DFT results

Mg2Au3Bi (P4/mmm), As substituting for Bi, 1 in 4 / PBEsol / substitution energy E_sub 0.5 eV
KCl2 (No. 12), (010) slab, 10.8 Å film / PBEsol / surface energy σ 0.3 J/m²
AlAgAuY (No. 216), (110) slab, 4.8 Å film / r²SCAN (remark: doubtful) / mean density of states in a window of roughly ±0.2 eV centred on E_F 0.352 states/eV per atom
Pd3AuZn (C2/c), (001) surface, 9.0 Å film / BLYP (remark: doubtful: it includes the strain energy of another functional's geometry) / surface energy σ 0.7 J/m²
AlNi8 (No. 139), (001) slab, 7.0 Å film / HSE06 (remark: doubtful: the cells may be in different spin or electronic states, so their differences needn't come from the stated change) / mean density of states in a window of roughly ±0.2 eV centred on E_F 0.171 states/eV per atom / spin polarisation of the electronic states near the Fermi level 28.65 % / largest local spin magnetic moment μ_spin 0.993 μ_B
FeCo2B (Pna21) / r²SCAN / density 8.080 g cm⁻³ / average nearest-neighbour interatomic distance 2.045 Å / lattice parameter a 5.260 Å / unit-cell edge length b 4.361 Å / c 6.612 Å / mean interatomic distance between iron and its 2 nearest neighbouring atoms 2.086 Å
fct PtCo, As substitutional on Co, 1 in 16 / WC / mean density of states in a window of roughly ±0.4 eV centred on E_F 1.153 states/eV per atom / spin polarisation of the electronic states near the Fermi level -60.22 % / largest local spin magnetic moment μ_spin 1.947 μ_B
Al2Hf2Si2C5 (No. 160), neutral Si antisite on the Al site (3-fold site), 44-atom cell / HSE06 / mean density of states in a window of roughly ±0.4 eV centred on E_F 0.151 states/eV per atom
Zn2Ti3O, slab cut parallel to the (001) plane, about 8 Å thick (on the ordered crystal's own axes), with Zr for the outermost Ti / r²SCAN / mean density of states in a window of roughly ±0.2 eV centred on E_F 0.748 states/eV per atom
Cs2HOCl (No. 11), (010) slab, 9.3 Å film / PBEsol / EA 1.3 eV
PtRb2Te2 (No. 12), Li substitutional on Pt, 1 in 7 / PBEsol (remark: doubtful) / net magnetic moment of the simulation cell (spin only) 0.367 μ_B / largest local spin magnetic moment μ_spin 0.047 μ_B
rutile IrO2, Ca substitutional on Ir, 1 in 8 / MS2 (remark: doubtful: it includes the strain energy of another functional's geometry) / substitution energy E_sub -3.2 eV
AuAsO3 (No. 12) / r²SCAN / shortest interatomic distance 1.805 Å
ZrTa3C4 (I4/mmm), neutral Ta vacancy (site 2 of 2), 32-atom cell, from the pure elements / r2SCAN+D3(BJ)-ATM+SOC (remark: doubtful: it includes the strain energy of another functional's geometry) / defect formation energy 4.8 eV
AgPS (No. 62), (100) slab, 11.8 Å film / MS-B86bl / EA 4.1 eV
GaSc3Y2N6 (No. 12) / r2SCAN+SOC / heat of formation -1.7 eV atom⁻¹
SnIn5 (No. 155), (10-10) slab, 4.9 Å film / SevenNet-l3i5 (machine-learned potential) / surface energy σ 0.3 J/m²
ScO (No. 166), (11-20) slab, 9.8 Å film / r²SCAN / surface energy σ 1.2 J/m²
WTa10 (No. 12), (001) slab, 18.5 Å film / BEEF-vdW (remark: doubtful: it includes the strain energy of another functional's geometry) / surface energy σ 2.9 J/m²
LaAuZn2Ge (I4mm), (100) surface, 8.5 Å film / PBEsol / mean density of states in a window of roughly ±0.2 eV centred on E_F 0.524 states/eV per atom
GeSi4C4Sn (No. 82), Pb substitutional on Ge, 1 in 4 / PBEsol / theoretical largest energy gap near the Fermi level 0.618 eV / theoretical energy gap between occupied and unoccupied states 0.618 eV
Pt7SbS8 (No. 5), close pair / LDA (remark: doubtful: it includes the strain energy of another functional's geometry) / pair interaction energy (negative = attractive) -0.909 eV
NiRu2Sc3 (No. 123) / WC / mean density of states in a window of roughly ±0.4 eV centred on E_F 0.539 states/eV per atom
Al5Ni3Pt2 (No. 10) / PBEsol / cell volume per atom 13 Å3/atom